Within PBE+U, MnFe2V2O8 (Cmce) is found to have a formation enthalpy of -2.11 eV atom⁻¹.
Within r2SCAN meta-GGA, orthorhombic ordered Cd0.8Zn0.2Se (#44) is found to have a formation enthalpy of -0.77 eV atom⁻¹.
Within SCAN, trigonal Mg2PCl (#156) is found to have a formation enthalpy of -1.26 eV atom⁻¹.
tetragonal ordered Hf2TiSi0.5Ge0.5O8 (#115) was studied in MACE-MPA-0+D3(BJ) (machine-learned potential), where its formation enthalpy equals -3.26 eV atom⁻¹.